Calculated properties

DFT-r2SCAN gives Se substituting for Br in Cs2GeCl5Br (space group I4mm) (1 in 4) a calculated width of the largest electronic gap close to EF of 1.157 eV and a calculated HOMO-LUMO gap of 0.000 eV.
DFT-HSE06 gives a neutral Te vacancy (site 5 of 5) in a sheet of In2Ga4Te5Se (36-atom cell) a calculated width of the largest electronic gap close to EF of 1.896 eV and a calculated HOMO-LUMO gap of 1.896 eV.
DFT-r2SCAN gives a neutral Ga vacancy (site 1 of 2) in MnGa2O4 (space group I-4) (35-atom cell) a calculated width of the largest electronic gap close to EF of 0.750 eV and a calculated HOMO-LUMO gap of 0.000 eV.
DFT-HSE06 predicts that a substitutional strontium impurity at the barium site (SrBa) (5-fold site) in WBa3O6 (space group C2/m, #12) (1 in 12) has a calculated width of the largest electronic gap close to EF of 4.103 eV and a calculated HOMO-LUMO gap of 4.103 eV.
SOGGA11 predicts that Zn3Cd3S4Se2 (space group P-4m2, #115) has a calculated width of the largest electronic gap close to EF of 2.187 eV and a calculated HOMO-LUMO gap of 2.187 eV.
DFT-HSE06 predicts that MoSrO4 (space group P21/c, #14) has a calculated width of the largest electronic gap close to EF of 5.915 eV and a calculated HOMO-LUMO gap of 5.915 eV.
r²SCAN+D3(BJ) gives a substitutional arsenic impurity at the sulfur site (AsS) (site 4 of 8) in Sn3ZrS8 (space group P3m1, #156) (1 in 24) a calculated width of the largest electronic gap close to EF of 0.677 eV and a calculated HOMO-LUMO gap of 0.000 eV.
DFT-HSE06 gives Te substituting for Ge in Zr3GeO8 (space group I-42m) (1 in 4) a calculated width of the largest electronic gap close to EF of 3.595 eV and a calculated HOMO-LUMO gap of 3.595 eV.